Simulation summary

Within r²SCAN-D4//PBE0-D3(BJ), the gas-phase reaction TiCp(NMe2)3 + H2 → TiH(NMe2)3 + CpH (remark: not checked against measurements) is found to have a reaction enthalpy at 298 K of 145.1 kJ/mol. Within PBEsol, LiPd [P-6m2, No. 187] (r²SCAN geometry) is found to have a mean Fermi velocity of 8.59 ×10⁵ m/s.